First-principles data

ZB gallium(III) arsenide, As-site vacancy complexed with Si at the Ga position, charge +1, spin 1/2, about Cs symmetry, nucleus: As with 1 Si at 2.39 Å and 3 Ga at 2.49 Å, 2.39 Å from the atom with the most spin by DD-PBE0 on HSE06 geometries (remark: this charge is never the stable one) -> ⁷⁵As nuclear quadrupole coupling constant 56.5 MHz, local spin population from Voronoi analysis 0.045 electrons